monoclinic ordered Hf$_{0.75}$Zr$_{0.25}$Se$_{1.5}$Te$_{0.5}$ [Pm], neutral Se vacancy (site 5 of 6), 24 atoms/cell
functional: PBE
remark: doubtful: the moment doesn't fit the electron count, so bands are partly filled on this k-mesh
net spin magnetic moment per cell: 1.109 μ_B
largest single-site spin moment (m$_{max}$): 0.366 μ_B

pre-perovskite PbTiO3 [I4/m], In substituting for Pb, 1 in 8
functional: r²SCAN
net spin magnetic moment per cell: 1 μ_B
largest single-site spin moment (m$_{max}$): 0.106 μ_B

orthorhombic F$_4$FeNi [Cmmm], neutral F vacancy (next to 1 Fe and 2 Ni), 24 atoms/cell
functional: PBE
remark: doubtful: the moment doesn't fit the electron count, so bands are partly filled on this k-mesh
net spin magnetic moment per cell: 10.13 μ_B
largest single-site spin moment (m$_{max}$): 3.454 μ_B

trigonal zinc germanium dinitride [P3m1], Fe substitutional on Ge, 1 out of 9
functional: r²SCAN
remark: doubtful: the moment doesn't fit the electron count, so bands are partly filled on this k-mesh
net spin magnetic moment per cell: 4.256 μ_B
largest single-site spin moment (m$_{max}$): 3.360 μ_B

diamond cubic elemental silicon [Fd$\bar{3}$m], neutral Cu at an interstitial site, 32 atoms/cell
functional: WC
remark: doubtful
net spin magnetic moment per cell: 0.000 μ_B
largest single-site spin moment (m$_{max}$): 0.000 μ_B

trigonal ordered W$_{0.5}$Mo$_{0.5}$STe [P3m1], Fe substitutional on W, 1 out of 4
functional: PBE
net spin magnetic moment per cell: 2.027 μ_B
largest single-site spin moment (m$_{max}$): 1.952 μ_B

molybdic anhydride-II [P2$_1$/m], F substitutional on O (site 2 of 3), doped with 4.17% fluorine
functional: r²SCAN+rVV10
remark: doubtful: the moment doesn't fit the electron count, so bands are partly filled on this k-mesh
net spin magnetic moment per cell: 0.556 μ_B
largest single-site spin moment (m$_{max}$): 0.062 μ_B

orthorhombic Nb$_2$O$_8$VW [Cmm2], neutral Nb vacancy (site 2 of 2), 24 atoms/cell
functional: HSE06
remark: not the ground state
net spin magnetic moment per cell: 3 μ_B
largest single-site spin moment (m$_{max}$): 1.328 μ_B